Crystal & System & Theory & Remark & Thermochemical onset at 0 K [eV] \\
\hline
gas-phase ion-pair formation e⁻ + GaH2(NHMe) → GaH(NHMe)⁺ + H⁻ + e⁻ & - & CCSD(T)//ωB97X-D3(BJ) & not checked against measurements & 9.46 \\
F-loss channel forming ZrF$_{3}$(OH$_{2}$)⁻ in DEA to gaseous ZrF$_{4}$(OH$_{2}$) & - & PBE0-D3(BJ)//ωB97X-D3(BJ) & not checked against measurements & 5.94 \\
I-loss channel forming NO⁻ in DEA to gaseous NOI & - & ωB97M-V//ωB97X-D3(BJ) & not checked against measurements & 0.31 \\
gas-phase ion-pair formation e⁻ + TiCpBr2 → TiBr2⁺ + Cp⁻ + e⁻ & - & r²SCAN-D4//ωB97X-D3(BJ) & not checked against measurements & 10.14 \\
gas-phase dissociative electron attachment e⁻ + AlH(nBu) → AlH + nBu⁻ & - & r²SCAN-D4//ωB97X-D3(BJ) & not checked against measurements & 2.10 \\
CF$_{3}$SO$_{3}$ + H⁺ + 2e⁻ channel in the electron ionization of gas-phase CF$_{3}$SO$_{3}$H & parent molecule: trifluoromethanesulfonic acid & PBE0-D3(BJ)//ωB97X-D3(BJ) & not checked against measurements & 18.09 \\
gas-phase dissociative electron attachment e⁻ + SiMe2(iPr) → SiMe(iPr) + CH3⁻ & - & CCSD(T)//ωB97X-D3(BJ) & not checked against measurements & 2.62 \\
gas-phase DEA channel Cr(OH)$_{2}$ + e⁻ → Cr(OH) + OH⁻ & - & B2GP-PLYP-D3(BJ)//ωB97X-D3(BJ) & not checked against measurements & 2.45 \\
gas-phase dissociative ionization e⁻ + BH(OiPr) → B(OiPr)⁺ + H + 2 e⁻ & - & ωB97M-V//ωB97X-D3(BJ) & not checked against measurements & 10.87 \\
electron-impact ion-pair formation from gas-phase GeH$_{2}$F giving GeHF⁺ and H⁻ & - & PBE0-D3(BJ)//ωB97X-D3(BJ) & not checked against measurements & 10.93 \\
gas-phase dissociative electron attachment e⁻ + NEtMe → NEt + CH3⁻ & parent molecule: ethylmethylaminyl radical & PBE0-D3(BJ)//ωB97X-D3(BJ) & not checked against measurements & 3.18 \\
gas-phase DEA reaction NiFCl + e⁻ → NiCl + F⁻ & - & CCSD(T)//ωB97X-D3(BJ) & not checked against measurements & 1.54 \\
gas-phase electron-impact dissociative ionization e + SO$_{2}$Br → SO$_{2}$⁺ + Br + 2e & - & ωB97M-V//ωB97X-D3(BJ) & not checked against measurements & 12.27 \\
the gas-phase dissociative ionization e⁻ + CF3C≡CH → CF3⁺ + C2H + 2 e⁻ & parent molecule: 3,3,3-trifluoropropyne & B2GP-PLYP-D3(BJ)//ωB97X-D3(BJ) & this method's mean absolute error is over its lab check's limit & 14.46 \\
electron-impact ion-pair formation from gas-phase CHF$_{2}$CF$_{2}$ yielding CHF$_{2}$⁺ and CF$_{2}$⁻ & parent molecule: 1,1,2,2-tetrafluoroethyl radical & ωB97M-V//ωB97X-D3(BJ) & not checked against measurements & 10.70 \\
gas-phase dissociative electron attachment e⁻ + GaMe(SiMe3) → Ga(SiMe3)⁻ + CH3 & - & B2GP-PLYP-D3(BJ)//ωB97X-D3(BJ) & not checked against measurements & 1.32 \\
gas-phase dissociative electron attachment e⁻ + SiBr(NMe2) → SiBr⁻ + NMe2 & - & r²SCAN-D4//ωB97X-D3(BJ) & not checked against measurements & 2.28 \\
the gas-phase dissociative electron attachment e⁻ + SnH(OH)3 → SnH(OH)2⁻ + OH & - & r²SCAN-D4//ωB97X-D3(BJ) & not checked against measurements & 1.46 \\
gas-phase ion-pair formation e⁻ + MoCp2H → MoCpH⁺ + Cp⁻ + e⁻ & - & PBE0-D3(BJ)//ωB97X-D3(BJ) & not checked against measurements & 9.43 \\
electron-impact ion-pair formation from gas-phase GeF$_{4}$ giving GeF$_{3}$⁺ and F⁻ & - & CCSD(T)//ωB97X-D3(BJ) & not checked against measurements & 12.11 \\
gas-phase dissociative electron attachment e⁻ + ZnEt2(thf) → ZnEt(thf) + C2H5⁻ & thf: tetrahydrofuran & PBE0-D3(BJ)//ωB97X-D3(BJ) & not checked against measurements & 3.15 \\
gas-phase dissociative ionization e⁻ + EtCHO → CH2CH2CHO⁺ (much stretched) + H + 2 e⁻ & parent molecule: propanal & CCSD(T)//ωB97X-D3(BJ) & DFT may falsely share the charge between the ion's pieces & 12.43 \\
gas-phase dissociative ionization e⁻ + InCl2(Me-amd) → InCl(Me-amd)⁺ + Cl + 2 e⁻ & Me-amd: N,N'-dimethylacetamidinato & B2GP-PLYP-D3(BJ)//ωB97X-D3(BJ) & not checked against measurements & 10.37 \\
gas-phase dissociative electron attachment e⁻ + TeMe(NCO) → Te(NCO) + CH3⁻ & - & ωB97M-V//ωB97X-D3(BJ) & not checked against measurements & 2.16 \\